- amorphous Ge13Te52S35: r2SCAN+rVV10 (remark: a learned potential made the glass) static dielectric constant 23.1
- amorphous iron-nickel-boron alloy (56 at.% Fe, 27 at.% Ni and 17 at.% B): r2SCAN (remark: a learned potential made the glass) harmonic heat capacity (500 K) 0.482 J/(g K), harmonic heat capacity (600 K) 0.489 J/(g K)
- amorphous germanium-tellurium-sulfur (9 at.% Ge, 84 at.% Te and 7 at.% S): r2SCAN with HSE06's shift (remark: a learned potential made the glass) refractive index at 1550 nm 4.536
- a-Ti19.1Nb12.2O68.7: r2SCAN (remark: a learned potential made the glass) static dielectric constant 28.578